With HSEsol, we obtain for MgCN2 (R-3m) a calculated minimum direct band gap of 5.753 eV.

Calculations on Zn2STe (R3m) (-0.5% uniaxial strain along [0001]) with LDA yield a calculated minimum direct band gap of 0.320 eV.

Calculations on defect chalcopyrite In2CdSe4 (I-4) with PBEsol+D3 yield a calculated minimum direct band gap of 0.949 eV. In experiments on In2CdSe4 (I-4), the smallest direct gap is 1.49 eV (β, absorption edge).

With GW (G0W0 from PBE), we obtain for Cu2O (Pn-3m) a calculated minimum direct band gap of 1.250 eV. Experimentally, it has a band gap of 2.1 eV (cuprite).

With r2SCAN, we obtain for ScInN2 (P3m1) (+3.6% biaxial strain in the (0001) plane) a calculated minimum direct band gap of 1.241 eV.

With GW (G0W0 from PBE), we obtain for PbZnSe2 (P-4m2) a calculated minimum direct band gap of 1.728 eV.

With HSEsol, we obtain for AlScN2 (P-4m2) (-0.75% biaxial strain in the (100) plane) a calculated minimum direct band gap of 4.150 eV.

With PBE0@PBE, we obtain for Al2GaInN4 (I-4) a calculated minimum direct band gap of 3.899 eV.